{"formula": "pre-reaction complex of the gas-phase ligand exchange TiH3I + AlH3 → TiH4 + AlH2I", "case": "in the singlet electronic state", "xc": "ωB97M-V//ωB97X-D3(BJ)", "remark": "not checked against measurements", "298 K enthalpy referenced to the isolated reactants [kJ/mol]": -181.0}
{"formula": "clean (110) surface of molybdenum", "case": "band of the symmetric Mo-C stretch of CH2 bonded to C and three Mo (mixed with the skeletal bend at CH2 bonded to C and three Mo; skeletal bend at Mo bonded to C and 10 Mo; one mode per cell) at the reacting site before the step Et* + H* → C2H6 (earlier: C2H6 dissociates at a bond to H), 1.1 nm² supercell", "xc": "GGA-PBEsol", "remark": "not checked against measurements", "IIR per cell (E ⊥ surface) [km/mol]": 0.0}
{"formula": "gaseous WF5", "case": "name: tungsten pentafluoride", "xc": "binary-encounter-Bethe (BEB) theory on G0W0 levels//ωB97X-D3(BJ)", "remark": "not checked against measurements", "electron-impact ionization rate constant (Maxwellian EEDF, Te = 2 eV) [m³/s]": 6.7e-17, "electron-impact ionization rate constant (Maxwellian EEDF, Te = 3 eV) [m³/s]": 6.6e-16, "electron-impact ionization rate constant (Maxwellian EEDF, Te = 5 eV) [m³/s]": 5.9e-15, "electron-impact ionization rate constant (Maxwellian EEDF, Te = 10 eV) [m³/s]": 4.3e-14}
{"formula": "theta-Al2O3", "sg": "C2/m", "case": "Hf on Al's site next to a vacancy of O, charge 0, spin 1/2, on the Al site with 6 O at a mean 1.93 Å and the O site with 3 Al at a mean 1.79 Å, about Cs symmetry, nucleus: O with 2 Al at 1.75 to 1.89 Å and 1 Hf at 2.07 Å, 2.07 Å from the atom with the most spin, mean of 2 alike", "xc": "DD-PBE0 on HSE06 geometries", "¹⁷O hyperfine coupling (Axx + Ayy + Azz)/3 [MHz]": -2.52, "anisotropic part b of the ¹⁷O hyperfine interaction (A∥ = a_iso + 2b) [MHz]": -4.90, "spin density integrated over the atom's Voronoi cell [electrons]": 0.042}
{"formula": "α-Si3N4", "sg": "P31c", "case": "Sn on Si's site, on the 6c site with 4 N neighbours at a mean 1.74 Å, with the pure elements as reservoirs", "xc": "HSE", "remark": "not checked against measurements", "formation energy E_f of the defect with charge -4 for a Fermi level at the top of the valence band [eV]": 25.36}
{"formula": "a-In–Ga–Zn–O with cation ratio In:Ga:Zn = 3:1:1", "case": "O atom (bonded to 3 In and 1 Ga; 2.47 Å from the defect) at an O vacancy with one H 2.8 Å away (charge -1; as H on metal; the missing O was bonded to 3 In; the metals nearest to the vacant site are In at 1.6 Å, In at 1.8 Å, In at 2.3 Å, In at 3.2 Å and Ga at 3.6 Å)", "xc": "r²SCAN", "remark": "not checked against measurements; a learned potential made the glass; it may ionize in a larger cell; metals trap two of the electrons, and in HSE06 such forms are almost never as stable as charge +1; without the cell's charged background, about 0.2 eV higher per unit of positive charge; with the core hole its sign may differ", "initial-state chemical shift of the O 1s binding energy from its mean in the defect-free film [eV]": 0.36, "O 1s binding energy shift in the initial-state approximation, relative to the same atom without the defect [eV]": -0.05}
{"formula": "the reaction Si3H8* → SiH3SiH2* + SiH3* on Ni/Si-terminated NiSi(111) precovered with 1.7 CH2CHCH2 per nm²", "case": "1.16 nm² cell", "xc": "rev-vdW-DF2", "remark": "not checked against measurements", "energy change of the surface reaction, each species adsorbed on its own [eV]": -1.38}
{"formula": "single quintuple layer of In2Se2Te in the α-In2Se3 type with Se-In-Se-In-Te atomic sheets from the bottom", "case": "the polar form is the one with its fourfold metal below, uniform polarization reversal at fixed lattice, at the transition state", "xc": "r²SCAN+rVV10", "remark": "not checked against measurements; rough, as the gap is nearly or fully closed", "shortest In-Se bond distance (In coordination number 6) [Å]": 2.63, "largest In–Se interatomic distance for In with 6 neighbours [Å]": 3.53, "shortest In-Te bond distance (In coordination number 6) [Å]": 2.80, "largest In–Te interatomic distance for In with 6 neighbours [Å]": 2.87}
{"formula": "amorphous Ga-Zn-O with Ga:Zn = 5:1", "case": "nearest metal to an H on metal at an O vacancy holding one H (charge -1; with two electrons trapped on metals)", "xc": "HSE06 ΔSCF on r²SCAN geometries", "remark": "not checked against measurements; a learned potential made the glass; without the cell's charged background, about 0.2 eV higher per unit of positive charge; some sites include a lasting rearrangement of the glass", "avg. ΔBE(Ga 2p) (21 Ga sites, vs. mean Ga BE of the defect-free film) [eV]": -0.33, "minimum Ga 2p core-level binding-energy shift over 21 Ga sites (relative to the Ga mean in the defect-free film) [eV]": -0.82, "Ga 2p core-level binding energy shift relative to the Ga average in the defect-free film (maximum over 21 sites where the atom is Ga) [eV]": 0.44, "average Ga 2p binding energy of the 12 sites bonded to 3 O and 1 H minus the average for Ga in the defect-free film [eV]": -0.33, "average Ga 2p binding energy of the 9 sites bonded to 4 O and 1 H minus the average for Ga in the defect-free film [eV]": -0.34}
{"formula": "SnO2 in the amorphous state", "case": "reaction Sn-O + H2O → Sn-OH + H-O of one molecule with one Sn-O bond, 3 typical bonds, averaged", "xc": "rev-vdW-DF2 on r²SCAN+rVV10 geometries", "remark": "the same calculation in r2SCAN+rVV10 missed its lab check on reaction energies; a learned potential made the glass; the search is unsure in glasses with a metal; many such bonds gave no path; at some sites the attacked bond doesn't fully break; at some sites it includes a lasting rearrangement of the glass", "ΔE_rxn (vs. free molecule + empty glass, negative = favourable) [eV]": 1.05}
{"formula": "reaction Zr(cyclo[CCHCHCHCH])(Cp)* → Zr(Cp)* + cyclo[CCHCHCHCH]* on Al-terminated D023-ZrAl3(110)", "xc": "harmonic transition-state theory on optB88-vdW//rev-vdW-DF2", "remark": "the same calculation in rev-vdW-DF2 missed its lab check on barriers", "log10 of the reverse rate constant in s⁻¹ at 300 °C, per site at unit coverages": 6.0}
{"formula": "reaction Ti(cyclo[CCHCHCHCHCH])* → Ti* + cyclo[CCHCHCHCHCH]* on Si/Ti-terminated C54-TiSi2(131) (axes a < b < c)", "xc": "rev-vdW-DF2", "transition-state Ti–C bond length for the bond being broken [Å]": 2.29, "absolute value of the transition-state imaginary frequency, frozen slab [cm-1]": 99, "q_Bader(ads) at the TS [e]": -0.48, "change in forward activation energy on including zero-point energy [eV]": -0.04}
{"formula": "all-amorphous Al2O3-on-In3GaZn2O8 stack", "case": "O atom (bonded to 3 Al at 1.79 to 1.86 Å; 2.7 Å from the defect's centre; 1.2 Å into the amorphous Al2O3 from the interface) at an O vacancy (charge 0; 1.1 Å into the amorphous In3GaZn2O8 from the interface) in a stack", "xc": "PBEsol ΔSCF on HSE06 geometries", "remark": "atoms' shifts narrowly missed their lab check; one small model of the interface; includes a wider rearrangement of the stack; atoms move off their sites", "O 1s core-level shift relative to the same atom in the defect-free structure [eV]": -0.10, "initial-state contribution to the O 1s core-level shift relative to the same atom without the defect [eV]": 0.06, "final-state contribution to the O 1s core-level shift relative to the same atom without the defect [eV]": -0.16}
{"formula": "Ru(0001), with a full layer of H in fcc hollows", "case": "C atom (in C16H40N4Ta, which has no bond to the surface; bonded to 3 H and C; one of 9 alike) of reacted Ta(NtBu)(NEt2)3 (turned into C16H40N4Ta (with H from the slab, with no bond to the surface)), coverage 0.63 per nm²", "xc": "RPBE ΔSCF on r²SCAN+rVV10 geometries", "remark": "its lab check passed, but had no case like this; other products may be lower; the hole is probably overscreened in this small cell", "C 1s core-level binding energy relative to EF (calibrated against one experimental peak) [eV]": 285.54}
{"formula": "hydroxylated (-111) face of monoclinic-phase ZrO2 bearing 4.5 bridging OH groups per square nanometer", "case": "O atom (bonded to C, and to Zr of the surface; accepting an H bond from O) of intact adsorbed CF3COOH, adsorbate coverage of 0.75 per nm²", "xc": "HSE06 ΔSCF on r²SCAN+rVV10 geometries", "remark": "its lab check passed, but had no case like this; at best metastable, as a reacted form is lower; a bond of the surface opens", "binding energy Eb of the oxygen 1s level with respect to the vacuum level of the surface without adsorbates (calibrated to one measured line) [eV]": 536.07, "O 1s binding energy shift relative to the substrate peak [eV]": 1.43}
{"formula": "near-interface C dangling bond with three Si neighbours in SiO2 on the polar 4H-SiC surfaces", "case": "0.8 Å into the 4H-SiC from interface 2, the C face, (000-1), of 4H-SiC against SiO2, total charge 0, reaction: C-H + H2O → C-OH + H2", "xc": "r²SCAN", "remark": "one path at one site in one model; not checked against measurements", "initial-state energy relative to the isolated neutral passivated site and gas-phase H2O [eV]": -0.27, "ΔE of the final state (reference: passivated site alone at q = 0 and free H2O) [eV]": 2.06}